{"compound": "tetragonal Fe2RhAu", "space_group": "P4/mmm", "system": "Cu-for-Au substitution (Cu_Au), sublattice concentration 1/8", "method": "HSE06", "remark": "doubtful: the cells may be in different spin or electronic states, so their differences needn't come from the stated change", "N(E) within ~0.4 eV of E_F [states/eV per atom]": 0.335, "spin polarization near E_F [%]": -52.41, "net magnetic moment of the simulation cell (spin only) [Bohr magnetons]": 60.93, "maximum local spin moment [Bohr magnetons]": 3.577}
{"compound": "AgSi2As3", "space_group": "Cc", "method": "PBEsol", "theoretical density [g/cm³]": 4.890, "avg. NN distance r_NN [angstrom]": 2.374, "cell length a [angstrom]": 6.832, "unit-cell edge length b [angstrom]": 11.98, "lattice constant c [angstrom]": 6.782, "angle between the a and c axes of the conventional cell [°]": 107.9}
{"compound": "tetragonal ordered In0.5Ga0.5Bi", "space_group": "I-42d", "system": "(110) facet, t_film = 4.6 Å", "method": "PBEsol", "theoretical direct gap E_g,dir [eV]": 1.020}
{"compound": "BaSrSiO4", "space_group": "P21/m", "system": "neutral Ba vacancy, 28-atom cell", "method": "r2SCAN+D4", "net magnetic moment of the simulation cell (spin only) [Bohr magnetons]": 2, "maximum local spin moment [Bohr magnetons]": 0.453}
{"compound": "Zr8N2O", "space_group": "C2/m", "system": "(010) surface, 11.5 Å film", "method": "HSE06", "remark": "doubtful: it includes the strain energy of another functional's geometry", "specific surface energy [J/m²]": 2.21}
{"compound": "tetragonal CuZn2GaTe4", "space_group": "I-42m", "system": "Sb-for-Te substitution (Sb_Te), sublattice concentration 1/16", "method": "HSE06", "theoretical largest energy gap near the Fermi level [eV]": 1.425, "theoretical energy gap between occupied and unoccupied states [eV]": 0.000}
{"compound": "In4NP2As", "space_group": "Cm", "system": "(010) surface, 8.0 Å film", "method": "r2SCAN+rVV10", "ionization potential (IP) [eV]": 5.41}
{"compound": "Pd2AgTe4", "space_group": "Fd-3m", "system": "Bi substituting for Ag, 1 in 8", "method": "PET-MAD-S 1.6 (machine-learned potential)", "substitution energy E_sub [eV]": 0.83}
{"compound": "orthorhombic WAlO4", "space_group": "Cmmm", "system": "(010) facet, t_film = 13.3 Å", "method": "HSE06", "N(E) within ~0.2 eV of E_F [states/eV per atom]": 0.105}
{"compound": "tetragonal Ba2InO3Br", "space_group": "P4/nmm", "system": "(100) facet, t_film = 4.2 Å", "method": "HSE06", "specific surface energy [J/m²]": 0.57}
{"compound": "monoclinic Cu2In2Sb", "space_group": "C2/m", "system": "(010) facet, t_film = 11.5 Å", "method": "LDA", "work function Φ [eV]": 4.63}
{"compound": "orthorhombic La2RhPt3Si4", "space_group": "C222", "system": "Sr-for-La substitution (Sr_La), sublattice concentration 1/6", "method": "optPBE-vdW", "remark": "doubtful: it includes the strain energy of another functional's geometry", "substitution energy E_sub [eV]": 0.90}
{"compound": "monoclinic RhTeBr", "space_group": "P2_1/m", "system": "2D slab, 4-layer slab", "method": "HSE12s", "ionization potential (IP) [eV]": 6.43}
{"compound": "Mn2FeAl3", "space_group": "P4/mmm", "method": "HLE17", "N(E) within ~0.2 eV of E_F [states/eV per atom]": 0.728, "spin polarization near E_F [%]": -57.64, "maximum local spin moment [Bohr magnetons]": 3.303}
{"compound": "Li8SrCaBi4", "space_group": "P2/m", "method": "PBEsol", "VRH Poisson's ratio": 0.181, "polycrystalline longitudinal sound velocity [km s⁻¹]": 3.439, "transverse elastic wave velocity in the polycrystal [km s⁻¹]": 2.146, "Debye temperature Θ_D from the average sound velocity [K]": 246.2}
{"compound": "orthorhombic TiIrGe", "space_group": "Pnma", "method": "HSE06", "N(E) within ~0.4 eV of E_F [states/eV per atom]": 0.520}
{"compound": "Nb18SeS17", "space_group": "R3m", "method": "GFN1-xTB (tight binding)", "remark": "doubtful: it relaxed to a cell whose proportions differ from the given one's by over 8%", "N(E) within ~0.4 eV of E_F [states/eV per atom]": 1.501}
{"compound": "FeCoSi", "system": "slab model of the (010) surface, ~7 Å thick, outermost Co replaced by Hf", "method": "HSE06", "theoretical band gap E_g [eV]": 0.00}
{"compound": "Ti2CrCN2", "space_group": "Immm", "method": "PBEsol", "remark": "without LO-TO splitting", "highest optical phonon frequency at Γ [cm-1]": 684}
{"compound": "CuI2Cl", "space_group": "P21/m", "method": "r2SCAN", "bulk modulus K [GPa]": 20}
{"compound": "monoclinic CaMnF5", "space_group": "C2/c", "system": "Bi-for-Ca substitution (Bi_Ca), sublattice concentration 1/4", "method": "r2SCAN", "remark": "not the ground state", "theoretical largest energy gap near the Fermi level [eV]": 1.640, "theoretical energy gap between occupied and unoccupied states [eV]": 0.000}
{"compound": "WCu4Al3", "system": "slab model of the (110) surface, ~8 Å thick, outermost Al replaced by Ir", "method": "rev-vdW-DF2", "work function Φ [eV]": 5.09}
{"compound": "Hf5In3", "space_group": "Cmmm", "method": "PBEsol", "N(E) within ~0.4 eV of E_F [states/eV per atom]": 0.799}
{"compound": "hexagonal Hf3Ti3Ge2Si", "space_group": "P-62m", "method": "PET-OMat-S (machine-learned potential)", "formation energy per atom [eV atom⁻¹]": -0.71}
{"compound": "orthorhombic Si2CGe", "space_group": "Fmm2", "system": "(100) facet, t_film = 5.2 Å", "method": "LDA", "ionization potential (IP) [eV]": 5.00}
{"compound": "orthorhombic ordered Hg0.25Zn0.75O", "space_group": "Pmn2_1", "system": "F-for-O substitution (F_O) (site 2 of 3), sublattice concentration 1/16", "method": "HSE06", "remark": "doubtful", "theoretical largest energy gap near the Fermi level [eV]": 1.031}
{"compound": "tetragonal RhCo", "space_group": "I4_1/amd", "system": "(110) facet, t_film = 6.4 Å", "method": "PBEsol", "specific surface energy [J/m²]": 2.77}
{"compound": "rhombohedral In3Al4AsSb6", "space_group": "R3m", "system": "neutral vacant In site (Va_In) (next to 1 As and 3 Sb), 42-atom supercell, referenced to the pure elements", "method": "r2SCAN", "energy of formation [eV]": 2.38}
{"compound": "orthorhombic strontium pyrotantalate (Sr2Ta2O7)", "space_group": "Cmcm", "system": "Y-for-Sr substitution (Y_Sr) (12-fold site), sublattice concentration 1/8", "method": "HSE06", "theoretical largest energy gap near the Fermi level [eV]": 4.393, "theoretical energy gap between occupied and unoccupied states [eV]": 0.000, "experiment": "undoped Sr2Ta2O7 (Cmcm): band gap 4.5 eV"}
{"compound": "orthorhombic tin monosulfide (SnS)", "space_group": "P2_12_12_1", "system": "(001) facet, t_film = 13.9 Å", "method": "r2SCAN", "remark": "doubtful: the cells may differ in a second way, such as a distortion that only some of them made, so their differences needn't come from the stated change", "ionization potential (IP) [eV]": 4.77, "experiment": "SnS (Pnma): ionisation energy 4.71 eV (single crystal, 300 K, XPS)"}
{"compound": "orthorhombic SnHg3Se4", "space_group": "Pmn2_1", "method": "SCAN+rVV10", "remark": "doubtful: it includes the strain energy of another functional's geometry", "formation energy per atom [eV atom⁻¹]": -0.13}
{"compound": "rhombohedral ordered Ba0.8Ca0.2Te", "space_group": "R-3m", "system": "(11-20) facet, t_film = 7.2 Å", "method": "r2SCAN", "E_vac − E_CBM [eV]": 2.51}